When 2H-PbI$_2$ is calculated with vdW-DF3-opt2, the density is 6.10 g/cm³ and the energy above competing phases is -625 meV/atom. In the lab, it shows a density of 6.2 g/cm³ (300 K).
We ran r²SCAN on BaInSn$_3$ in #107 and found that its density is 6.31 g/cm³, its energy above competing phases is 44 meV/atom, its cohesive energy is 3.24 eV/atom and its states at Fermi level is 0.36 per eV per atom.
We ran r2SCAN+rVV10 on ScOBr in #59 and found that its density is 3.87 g/cm³, its energy above competing phases is -35 meV/atom and its cohesive energy is 5.93 eV/atom.
When CsLuS$_2$ in #164 is calculated with r²SCAN, the density is 5.51 g/cm³, the energy above competing phases is 37 meV/atom and the cohesive energy is 4.78 eV/atom.
We ran GGA-PBEsol on Cs$_2$Zn$_2$Te$_5$ in #12 and found that its density is 5.34 g/cm³.
We ran GGA-PBEsol on LiPbCl3 in Cmcm and found that its density is 4.88 g/cm³.
We ran r2SCAN+rVV10 on NaTlF4 in P4/mmm and found that its density is 6.61 g/cm³, its energy above competing phases is -16 meV/atom and its cohesive energy is 3.59 eV/atom.
We ran r2SCAN+D4 on GaCl$_3$ in #12 and found that its density is 2.51 g/cm³ and its energy above competing phases is -154 meV/atom. Experimentally, GaCl3 (phase not stated) has a density of 2.5 g/cm³.
We ran r²SCAN on Ba$_3$B$_2$N$_4$ in #52 and found that its density is 6.04 g/cm³, its energy above competing phases is 504 meV/atom and its cohesive energy is 4.90 eV/atom.
We ran r2SCAN+rVV10 on CsCl-type CsI in #221 and found that its density is 4.62 g/cm³, its energy above competing phases is -305 meV/atom and its cohesive energy is 2.92 eV/atom. Experiment gives it a density of 4.52 g/cm³ (CsCl structure, 295 K) and a cohesive energy of 2.68 eV per atom.
We ran r²SCAN on WSb$_2$O$_6$ in #7 and found that its density is 6.77 g/cm³, its energy above competing phases is -22 meV/atom and its cohesive energy is 5.18 eV/atom. In the lab, WSb2O6 (tungstibite, P21212) shows a density of 6.9 g/cm³ (single crystal).
When SrZrN$_2$ in #194 is calculated with r²SCAN, the density is 5.93 g/cm³, the energy above competing phases is -87 meV/atom and the cohesive energy is 5.83 eV/atom.
When LaMg$_2$Si$_2$H in #123 is calculated with r²SCAN, the density is 3.76 g/cm³, the energy above competing phases is 4 meV/atom, the cohesive energy is 3.68 eV/atom and the states at Fermi level is 0.16 per eV per atom.
We ran r²SCAN on Ti$_3$VC$_4$ in #221 and found that its density is 5.14 g/cm³, its energy above competing phases is 26 meV/atom, its cohesive energy is 7.01 eV/atom and its states at Fermi level is 0.29 per eV per atom.
When Ba$_2$AcPaO$_6$ in #148 is calculated with r2SCAN+rVV10, the density is 7.49 g/cm³ and the cohesive energy is 6.80 eV/atom.
When NaTlCl4 in I41/a is calculated with r²SCAN, the density is 3.81 g/cm³ and the cohesive energy is 2.67 eV/atom.
We ran r2SCAN+rVV10 on RbCaH$_3$ in #221 and found that its density is 2.36 g/cm³, its energy above competing phases is 13 meV/atom and its cohesive energy is 2.53 eV/atom.
We ran r2SCAN+rVV10 on Hg$_3$OCl in #2 and found that its density is 9.09 g/cm³, its energy above competing phases is 69 meV/atom and its cohesive energy is 1.70 eV/atom. When Hg3OCl (poyarkovite, C2/c) is measured, the density is 9.5 g/cm³ (natural mineral specimen, specific gravity).
When RuBi$_4$I$_2$ in #87 is calculated with r2SCAN+rVV10, the density is 8.25 g/cm³, the energy above competing phases is -23 meV/atom and the cohesive energy is 3.05 eV/atom.
When Ca2Pd2Sn in Fdd2 is calculated with r²SCAN, the density is 5.90 g/cm³, the energy above competing phases is -5 meV/atom, the cohesive energy is 3.94 eV/atom and the states at Fermi level is 0.204 per eV per atom.
We ran r²SCAN on PbY$_2$O$_2$ in #139 and found that its density is 6.71 g/cm³, its energy above competing phases is -27 meV/atom, its cohesive energy is 6.15 eV/atom and its states at Fermi level is 0.24 per eV per atom.
We ran r²SCAN on Ra$_3$Mg$_2$Hg in #164 and found that its density is 5.93 g/cm³, its energy above competing phases is 51 meV/atom, its cohesive energy is 1.52 eV/atom and its states at Fermi level is 0.66 per eV per atom.
When K3NbO4 in P63mc is calculated with r²SCAN, the density is 2.62 g/cm³ and the cohesive energy is 4.90 eV/atom.
When BaPd3Zn2 in P6/mmm is calculated with GGA-PBEsol, the density is 8.83 g/cm³ and the states at Fermi level is 0.29 per eV per atom.
When AlTaTe in #129 is calculated with GGA-PBEsol, the density is 9.61 g/cm³ and the states at Fermi level is 0.39 per eV per atom.
We ran r2SCAN+rVV10 on Hg$_3$AsSe$_4$Br in #186 and found that its density is 7.22 g/cm³, its energy above competing phases is -6 meV/atom and its cohesive energy is 2.25 eV/atom.
We ran r²SCAN on RaSiO$_3$ in #36 and found that its density is 5.90 g/cm³, its energy above competing phases is -7 meV/atom and its cohesive energy is 6.10 eV/atom.
When SrZn$_2$Ge$_2$ in #139 is calculated with r2SCAN+rVV10, the density is 6.05 g/cm³, the energy above competing phases is -19 meV/atom, the cohesive energy is 3.12 eV/atom and the states at Fermi level is 0.16 per eV per atom.
We ran r²SCAN on TaNiB$_2$ in #62 and found that its density is 11.46 g/cm³, its energy above competing phases is -49 meV/atom, its cohesive energy is 6.92 eV/atom and its states at Fermi level is 0.21 per eV per atom. In the lab, TaNiB2 (phase not stated) shows a density of 10.1 g/cm³.
We ran r²SCAN on Y$_3$GaN in #221 and found that its density is 5.48 g/cm³, its energy above competing phases is -15 meV/atom, its cohesive energy is 5.12 eV/atom and its states at Fermi level is 0.37 per eV per atom.
When CdIn$_4$Br$_6$ in #155 is calculated with r2SCAN+rVV10, the density is 4.50 g/cm³ and the cohesive energy is 2.61 eV/atom.
We ran r2SCAN+rVV10 on RbNaO in #189 and found that its density is 3.88 g/cm³, its energy above competing phases is 114 meV/atom and its cohesive energy is 2.76 eV/atom.